First-principles data

Calculations on CsO₄OsRb₂ (I4̄m2, tetragonal) with DFT (r2SCAN) yield a m_h (∥ ab) of 27 m₀ and a c-axis hole effective mass of 30 m₀.

Calculations on Au₂S₂Sb (C2/m, monoclinic) with r²SCAN+rVV10 yield a hole eff. mass (15° from [101̄]) of 0.52 m₀, a hole eff. mass (b direction) of 0.91 m₀ and a hole eff. mass (2° from [101]) of 1.9 m₀.

With DFT (r2SCAN), we obtain for natisite-type Li₂O₅SiTi a m_h (∥ ab) of 1.3 m₀ and a c-axis hole effective mass of 3.0 m₀.

Calculations on CsSrBrCl2 (P4/mmm) with r²SCAN+rVV10 yield a m_h (∥ ab) of 4.2 m₀ and a c-axis hole effective mass of 1.4 m₀.

Calculations on Cu₄Se₄Ti (I4̄2m, tetragonal) with DFT (r2SCAN) yield a m_h (∥ ab) of 1.5 m₀ and a c-axis hole effective mass of 3.0 m₀.

With r²SCAN+U+rVV10, we obtain for Cl₆CrLiRb₂ (P3̄m1, trigonal) a m_h (∥ ab) of 6.5 m₀ and a c-axis hole effective mass of 6.2 m₀.

Calculations on FK₂O₃P (Pnma, orthorhombic) with DFT (r2SCAN) yield a hole eff. mass (b direction) of 2.6 m₀, a c-axis hole effective mass of 3.0 m₀ and a hole eff. mass (a direction) of 44 m₀.

With r²SCAN+rVV10, we obtain for Br₆Cs₂Cu₂Mg (C2/m, monoclinic) a hole eff. mass (b direction) of 2.9 m₀ and a hole eff. mass (a direction) of 2.9 m₀.

With r²SCAN+rVV10, we obtain for Er₂K₃Se₆Y (C2/m, monoclinic) a hole eff. mass (a direction) of 0.50 m₀, a hole eff. mass (b direction) of 0.50 m₀ and an out-of-plane hole effective mass (⊥ ab) of 3.0 m₀.

With r²SCAN+U, we obtain for Ba₂O₄U (Pbam, orthorhombic) a c-axis hole effective mass of 3.1 m₀.

With r²SCAN+U, we obtain for FeInO₃ (Pnma, orthorhombic) a hole eff. mass (a direction) of 0.70 m₀, a c-axis hole effective mass of 1.1 m₀ and a hole eff. mass (b direction) of 30 m₀.

With r²SCAN+rVV10, we obtain for BiGeNaS₃ (P2₁/m, monoclinic) a hole eff. mass (b direction) of 0.39 m₀, a m_h* along [101] of 1.1 m₀ and a hole eff. mass (21° from a) of 3.9 m₀.

With r²SCAN+rVV10, we obtain for C₂H₁₂O₄S (P2₁/c, monoclinic) a hole eff. mass (b direction) of 7.2 m₀, a c-axis hole effective mass of 10 m₀ and a m_h* normal to the bc plane of 18 m₀.

Calculations on Fr₃H₅Pd (P4/mbm, tetragonal) with DFT (r2SCAN) yield a m_h (∥ ab) of 0.65 m₀ and a c-axis hole effective mass of 0.72 m₀.

With DFT (r2SCAN), we obtain for Be₂CsF₆Na (C2/c, monoclinic) an effective hole mass along a direction tilted 25° from the normal to the a–b plane of 1.4 m₀, a hole eff. mass (b direction) of 14 m₀ and a m_h* along [101̄] of 17 m₀.

Calculations on AgPbF6 (P-1) with DFT (r2SCAN) yield a hole eff. mass (20° from [11̄1̄]) of 2.0 m₀, an effective hole mass along a direction 14 degrees from the crystallographic b axis of 4.5 m₀ and a hole eff. mass (9° from [101]) of 5.6 m₀.

With r²SCAN+rVV10, we obtain for BrK₃O (P4/mbm, tetragonal) a m_h (∥ ab) of 1.9 m₀ and a c-axis hole effective mass of 2.1 m₀.

With DFT (r2SCAN), we obtain for GaNbO₄ (Pnc2, orthorhombic) a c-axis hole effective mass of 1.0 m₀, a hole eff. mass (a direction) of 5.2 m₀ and a hole eff. mass (b direction) of 9.5 m₀.

With DFT (r2SCAN), we obtain for Cs₂Ge₂O₇Zr (C2/c, monoclinic) a hole eff. mass (3° from a) of 2.1 m₀, a hole eff. mass (b direction) of 4.8 m₀ and an effective hole mass along a direction tilted 3° from the normal to the a–b plane of 15 m₀.

With r²SCAN+rVV10, we obtain for Rb2LiNp2S6 (C2/m) a hole eff. mass (b direction) of 1.6 m₀, a hole eff. mass (a direction) of 4.8 m₀ and an out-of-plane hole effective mass (⊥ ab) of 30 m₀.

Calculations on FrTlS (Pnma) with r²SCAN+rVV10 yield a c-axis hole effective mass of 1.9 m₀, a hole eff. mass (b direction) of 3.2 m₀ and a hole eff. mass (a direction) of 5.4 m₀.

Calculations on Ac(OH)2Cl (P21/m) with DFT (r2SCAN) yield a hole eff. mass (b direction) of 1.1 m₀, an effective hole mass along a direction tilted 3° from the normal to the a–b plane of 2.0 m₀ and a hole eff. mass (3° from a) of 2.6 m₀.

With DFT (r2SCAN), we obtain for BaLu2S4 (Pnma) a hole eff. mass (a direction) of 0.43 m₀, a c-axis hole effective mass of 1.7 m₀ and a hole eff. mass (b direction) of 2.2 m₀.

Calculations on NH₄Ho(SO₄)₂·H₂O (P2₁/c, monoclinic) with DFT (r2SCAN) yield a m* of holes at 19° from the normal to (100) of 14 m₀, a hole eff. mass (b direction) of 21 m₀ and a hole effective mass at 19° from the c axis of 48 m₀.

Calculations on AsGaO₆Sn (P3̄1c, trigonal) with DFT (r2SCAN) yield a m_h (∥ ab) of 12 m₀ and a c-axis hole effective mass of 2.0 m₀.

With r²SCAN+rVV10, we obtain for Sr2InSe4 (P-1) an effective hole mass along a direction 6 degrees from the crystallographic b axis of 1.3 m₀, a hole eff. mass (5° from a) of 3.0 m₀ and an out-of-plane hole effective mass (⊥ ab) of 31 m₀.

Calculations on CaGeO₃ garnet with DFT (r2SCAN) yield a m_h (∥ ab) of 6.2 m₀ and a c-axis hole effective mass of 16 m₀.

With r²SCAN+rVV10, we obtain for Cd₃MnTe₄ (Pmm2, orthorhombic) a hole eff. mass (b direction) of 0.61 m₀, a c-axis hole effective mass of 0.80 m₀ and a hole eff. mass (a direction) of 1.4 m₀.

Calculations on Ca₃HfN₆Zr₂ (C2/m, monoclinic) with DFT (r2SCAN) yield a hole eff. mass (19° from [101̄]) of 0.97 m₀ and a m_h* perpendicular to that direction of 0.42 m₀.

With r²SCAN+rVV10, we obtain for Sb₂ScSe₆Tl₃ (C2/m, monoclinic) a hole effective mass at 6° from the c axis of 0.50 m₀, a m* of holes at 6° from the normal to (100) of 0.97 m₀ and a hole eff. mass (b direction) of 1.0 m₀.

With r²SCAN+rVV10, we obtain for defect stannite CdIn₂Te₄ a m_h (∥ ab) of 0.44 m₀ and a c-axis hole effective mass of 0.58 m₀.

With r²SCAN+U+rVV10, we obtain for Cl₆LiMoTl (C2, monoclinic) an effective hole mass along a direction tilted 7° from the normal to the a–b plane of 0.84 m₀, a hole eff. mass (7° from a) of 1.4 m₀ and a hole eff. mass (b direction) of 4.8 m₀.